When the decomposition of SiFI* into SiI* and F* over Si/Ti-terminated TiSi2(131) in the C54 phase (lattice constants ordered a < b < c) is calculated with r2SCAN+rVV10//rev-vdW-DF2 (remark: not checked against measurements; the surface itself rearranges), the reaction energy (each species adsorbed separately) is 0.11 eV.

When the isolated neutral Hf–Ir diatomic system (lowest-energy electronic solution found, vs. two non-interacting atoms) is calculated with scalar-relativistic PBE0 (remark: not checked against measurements; lacks spin-orbit coupling, which matters here), the interaction energy (1.1 Å apart) is 161.6 eV, the interaction energy (1.2 Å apart) is 96.18 eV, the interaction energy (1.3 Å apart) is 56.04 eV, the interaction energy (1.4 Å apart) is 31.26 eV, the interaction energy (1.5 Å apart) is 15.94 eV and the interaction energy (1.6 Å apart) is 6.521 eV.